Crystal, Symmetry, Case, Theory, Remark, Formation energy [eV]
Co6BSi2, #189, "neutral Si vacancy, supercell size: 27 atoms, reference: pure elements", r2SCAN, -, 2.1
Ba3SSe2, #164, "neutral antisite S on the Se sublattice, supercell size: 24 atoms, reference: pure elements", HSE06, doubtful: it includes the strain energy of another functional's geometry, 0.1
Ta2CSi, #194, "neutral interstitial Ta, supercell size: 32 atoms, reference: pure elements", PBEsol, -, 2.6
Ca2HfTaN4, #10, "neutral Ca vacancy (site 2 of 2), supercell size: 32 atoms, reference: pure elements", HSE06, doubtful: it includes the strain energy of another functional's geometry, 1.9
Ag12Zn3Ga, P4/mmm, "neutral C interstitial, 32-atom cell, from the pure elements", PBEsol, -, 3.3
Pb5Sn3SeTe7, #8, "neutral Pb vacancy (site 2 of 5), supercell size: 48 atoms, reference: pure elements", PET-OMat-S (machine-learned potential), -, 0.8
PtCu3Al, #160, "neutral antisite Pt on the Cu sublattice (next to 3 Al, 6 Cu and 3 Pt), supercell size: 35 atoms, reference: pure elements", PBEsol, -, -0.9
SrGa6, #123, "neutral B at an interstitial site, 28-site supercell, μ_Ga at the Ga-rich limit", r2SCAN, doubtful: it includes the strain energy of another functional's geometry, 3.4
MoTaS2Se2, P-6m2, "neutral Ta interstitial, 24-atom cell, from the pure elements", SCAN, doubtful: it includes the strain energy of another functional's geometry, 0.6
K2NaTlI4, #10, "neutral O at an interstitial site, supercell size: 32 atoms, reference: pure elements", HSE06, doubtful: it includes the strain energy of another functional's geometry, 0.4
Ba2Pt3ZnSi4, #115, "neutral interstitial Si, supercell size: 30 atoms, reference: pure elements", GAM, doubtful: it includes the strain energy of another functional's geometry, 1.4
Sr2IrAuIn4, #38, "neutral antisite Au on the Ir sublattice, supercell size: 32 atoms, reference: pure elements", r²SCAN+D3(BJ)+SOC, doubtful: it includes the strain energy of another functional's geometry, -0.6
Sn3Ge3Si, #1, "neutral Ge vacancy (site 1 of 6), supercell size: 42 atoms, reference: pure elements", r2SCAN, -, 2.0
ordered Cs0.5Rb0.5MgBi, #99, "neutral Bi vacancy (site 2 of 2), supercell size: 48 atoms, reference: pure elements", PBEsol, -, 2.8
BaMgAsH, #129, "neutral As vacancy, supercell size: 32 atoms, reference: pure elements", r2SCAN, -, 4.1
Rb2ThPbS4, #10, "neutral antisite Pb on the Th sublattice, supercell size: 32 atoms, reference: pure elements", r2SCAN, -, 7.0
Hf2Zr5C3N4, #8, "neutral Zr vacancy (site 1 of 5), supercell size: 42 atoms, reference: pure elements", PBEsol, -, 8.5
Zr2S3, #163, "neutral Zr vacancy (site 1 of 3), 40-site supercell, μ_S at the S-rich limit", PBEsol, -, -0.7
V2Cr3, I4/mmm, "neutral V-on-Cr antisite (14-fold site), 25-atom cell, V-rich", optB88-vdW, doubtful: it includes the strain energy of another functional's geometry, -0.1
Zr2ZnSi, #38, "neutral Zr vacancy (next to 3 Si and 4 Zn), supercell size: 28 atoms, reference: pure elements", N12, doubtful: it includes the strain energy of another functional's geometry, 4.3
Ca2MgNi2, P4/mbm, "neutral Mg vacancy, 30-atom cell, from the pure elements", r²SCAN+rVV10, -, 1.3
Sb8Se3, #12, "neutral Sb vacancy (site 3 of 4), 44-site supercell, μ_Se at the Se-rich limit", r²SCAN+rVV10, doubtful: it includes the strain energy of another functional's geometry, 0.1
Ni5As2, #15, "neutral Ni vacancy (11-fold site), 28-site supercell, μ_Ni at the Ni-rich limit", r²SCAN+rVV10, -, 0.0
Ga4Al2N5P, Cm, "neutral P-on-Ga antisite (site 4 of 4), 36-atom cell, from the pure elements", HSE06, doubtful: it includes the strain energy of another functional's geometry, 3.9